DFT results

compound	space group	case	functional	result	expt.
PbSb<sub>2</sub>(PO<sub>4</sub>)<sub>2</sub>(P<sub>2</sub>O<sub>7</sub>)<sub>2</sub>	R-3	-	r2SCAN+rVV10	shear modulus 43 GPa; Young's modulus 104 GPa	-
PtInSn	F-43m	-	r2SCAN	formation energy -0.56 eV/atom	-
LiTlCd<sub>2</sub>Se<sub>4</sub>	I-42m	-	r2SCAN+rVV10	shear modulus 13 GPa; Young's modulus 36 GPa	-
Ni2Pt7	P-31m	-	r2SCAN	density 18.79 g/cm³; energy above competing phases -3 meV/atom; cohesive energy 5.55 eV/atom; states at Fermi level 0.65 per eV per atom	-
NaY<sub>4</sub>Th<sub>3</sub>As<sub>6</sub>Te<sub>2</sub>	R-3m	-	r2SCAN	volume 27.1 Å³/atom	-
CuMg4O5	Pnnm	(310) surface	r2SCAN	surface energy 1.06 J/m2	-
NiTeSe	Pmn2<sub>1</sub>	(110)-oriented surface	r2SCAN+D4	surface energy 0.50 J/m2	-
Ca<sub>3</sub>(PO<sub>4</sub>)<sub>2</sub>	R-3m	-	r2SCAN	formation energy -3.12 eV/atom	Ca3(PO4)2 (beta, R3c): formation enthalpy -4120.8 kJ/mol, or -3.2853 eV/atom (298.15 K)